First-principles data

GGA-PBEsol predicts that Sn2BiSbSe5 [Cm] (remark: without LO-TO splitting) has a highest Γ-point phonon frequency of 151 1/cm.
GGA-PBEsol predicts that HfPt2Cu [I4/mmm, #139] (remark: without LO-TO splitting) has a highest Γ-point phonon frequency of 178 1/cm.
GGA-PBEsol predicts that IrCu3 [P4/nmm, #129] (remark: without LO-TO splitting) has a highest Γ-point phonon frequency of 254 1/cm.
r²SCAN gives Co4PdNi [P-6m2, #187] (remark: without LO-TO splitting) a highest Γ-point phonon frequency of 309 1/cm.
PET-OMat-S (machine-learned potential) gives Co5Ni [P-62m] (remark: without LO-TO splitting) a highest Γ-point phonon frequency of 274 1/cm.
Stillinger-Weber (force field) predicts that ordered Cd0.8Zn0.2S0.8Te0.2 [Imm2, #44] (remark: without LO-TO splitting) has a highest Γ-point phonon frequency of 427 1/cm.
GGA-PBEsol gives Zr6B2CS3 [C2/m, #12] (remark: without LO-TO splitting) a highest Γ-point phonon frequency of 570 1/cm.
MACE-MPA-0 (machine-learned potential) predicts that ScTi3 [Cmcm, #63] (remark: without LO-TO splitting) has a highest Γ-point phonon frequency of 210 1/cm.
Stillinger-Weber (force field) gives ordered Hg0.4Zn0.6Se0.4Te0.6 [R3m, #160] (remark: without LO-TO splitting) a highest Γ-point phonon frequency of 293 1/cm.
GGA-PBEsol predicts that Mg2Rh6C [Fm-3m] (remark: without LO-TO splitting) has a highest Γ-point phonon frequency of 603 1/cm.
SevenNet-0 (machine-learned potential) predicts that ZrCoSi3 [Cmmm, #65] (remark: without LO-TO splitting) has a highest Γ-point phonon frequency of 486 1/cm.
SevenNet-0 (machine-learned potential) gives Nb4MoGe3 [I4/mcm] (remark: without LO-TO splitting) a highest Γ-point phonon frequency of 266 1/cm.
MEAM (force field) predicts that Mn2Fe [C2/m, #12] (remark: without LO-TO splitting) has a highest Γ-point phonon frequency of 241 1/cm.
SevenNet-l3i5 (machine-learned potential) predicts that RuIrO4 [Cmmm] (remark: without LO-TO splitting) has a highest Γ-point phonon frequency of 628 1/cm.
EAM (force field) gives Pd5Au [Cmmm, #65] (remark: without LO-TO splitting) a highest Γ-point phonon frequency of 198 1/cm.
GGA-PBEsol predicts that V11Ir [Immm, #71] (remark: without LO-TO splitting) has a highest Γ-point phonon frequency of 305 1/cm.